Computed values

With binary-encounter-Bethe (BEB) theory on G0W0 levels//ωB97X-D3(BJ), we obtain for gaseous TiH4 (name: titanium tetrahydride) (remark: not checked against measurements) a total electron ionization (EI) cross-section maximum of 5.90 Å² and an E(σ_max) for electron-impact ionization of 67 eV.
With binary-encounter-Bethe (BEB) theory on G0W0 levels//ωB97X-D3(BJ), we obtain for gaseous RuCl3(NH2) (name: amidotrichlororuthenium) (remark: not checked against measurements) a total electron ionization (EI) cross-section maximum of 19.0 Å² and an E(σ_max) for electron-impact ionization of 71 eV.
With binary-encounter-Bethe (BEB) theory on Hartree-Fock orbitals with an ωB97M-V threshold, we obtain for gaseous MgCp(SiH3) (name: (cyclopentadienyl)(silyl)magnesium) (remark: this method missed its lab check) a total electron ionization (EI) cross-section maximum of 18.0 Å².
Calculations on gaseous Rh(SiH3)(CO)3 (name: tricarbonyl(silyl)rhodium) with binary-encounter-Bethe (BEB) theory on G0W0 levels//ωB97X-D3(BJ) (remark: not checked against measurements) yield a total electron ionization (EI) cross-section maximum of 19.6 Å² and an E(σ_max) for electron-impact ionization of 80 eV.
Calculations on gaseous LaCl2(NCO) (name: dichloro(isocyanato)lanthanum) with binary-encounter-Bethe (BEB) theory on G0W0 levels//ωB97X-D3(BJ) (remark: not checked against measurements) yield a total electron ionization (EI) cross-section maximum of 16.9 Å² and an E(σ_max) for electron-impact ionization of 74 eV.
Calculations on gaseous ZrI3 (name: zirconium triiodide) with binary-encounter-Bethe (BEB) theory on G0W0 levels//ωB97X-D3(BJ) (remark: not checked against measurements) yield a total electron ionization (EI) cross-section maximum of 21.5 Å² and an E(σ_max) for electron-impact ionization of 54 eV.
Calculations on gaseous Y(allyl)3 (name: tris(allyl)yttrium) with binary-encounter-Bethe (BEB) theory on Hartree-Fock orbitals with an ωB97M-V threshold (remark: not checked against measurements) yield a total electron ionization (EI) cross-section maximum of 26.9 Å² and an E(σ_max) for electron-impact ionization of 71 eV.